InS (P6$_{3}$mc) / PBE (remark: doubtful: it includes the strain energy of another functional's geometry) / energy per atom referenced to the I4/mcm structure: 142.1 meV per atom